DFT results

- wurtzite Al0.75Sc0.25N with charge-compensating vacancies on 4.17% of cation sites and 4.17% of N sites, stress-free, one quasi-random Al34Sc12N46 cell, single domain: HSE06 C11 291 GPa, C12 141 GPa, C13 110 GPa, C33 170 GPa, C44 99 GPa
- La-doped polar orthorhombic Hf0.5Zr0.5O2 (Pca2₁) with La on 6.25% of cation sites and charge-compensating vacancies on 1.56% of O sites, (111) film at +2% biaxial strain, one quasi-random Hf15Zr15La2O63 cell, single domain, axis 1 the long one and 3 along the polarization as counted from fluorite: r²SCAN+rVV10 (remark: not checked against measurements) C11 279 GPa, C22 343 GPa, C33 351 GPa, C23 110 GPa, C13 80 GPa, C12 95 GPa
- Fe-doped polar orthorhombic ZrO2 (Pca2₁) with Fe on 6.25% of cation sites and charge-compensating vacancies on 1.56% of O sites, stress-free, one quasi-random Zr30Fe2O63 cell, single domain, axis 1 the long one and 3 along the polarization as counted from fluorite: HSE06 (remark: not checked against measurements) C11 319 GPa, C22 389 GPa, C33 394 GPa, C23 131 GPa, C13 93 GPa, C12 124 GPa
- Al,F-codoped polar orthorhombic HfO2 (Pca2₁) with Al on 12.5% of cation sites and F on 6.25% of anion sites, stress-free, one quasi-random Hf28Al4O60F4 cell, single domain, axis 1 the long one and 3 along the polarization as counted from fluorite: LDA (remark: not checked against measurements; a more distorted form of the stress-free polar phase is lower) C11 337 GPa, C22 374 GPa, C33 393 GPa, C23 132 GPa, C13 100 GPa, C12 127 GPa
- wurtzite Al0.67Sc0.33N:Ti with 6.25% cation-site substitution and 2.08% of cation sites vacant for charge compensation, stress-free, one quasi-random Al28Sc16Ti3N48 cell, single domain: LDA (remark: not checked against measurements) C11 299 GPa, C12 172 GPa, C13 143 GPa, C33 144 GPa, C44 118 GPa
- wurtzite AlN containing 33.3 at.% scandium relative to total cations, (0001) film at +1% biaxial strain, one quasi-random Al32Sc16N48 cell, single domain: r²SCAN+rVV10 (remark: not checked against measurements) C11 305 GPa, C12 146 GPa, C13 133 GPa, C33 185 GPa, C44 111 GPa
- Yb-doped polar orthorhombic ZrO2 (Pca2₁) with Yb on 6.25% of cation sites and charge-compensating vacancies on 1.56% of O sites, stress-free, one quasi-random Zr30Yb2O63 cell, single domain, axis 1 the long one and 3 along the polarization as counted from fluorite: PBEsol (remark: not checked against measurements) C11 350 GPa, C22 365 GPa, C33 361 GPa, C23 125 GPa, C13 114 GPa, C12 145 GPa
- wurtzite GaN containing 8.33 at.% scandium relative to total cations, stress-free, one quasi-random Ga44Sc4N48 cell, single domain: LDA (remark: not checked against measurements) C11 340 GPa, C12 141 GPa, C13 112 GPa, C33 357 GPa, C44 89 GPa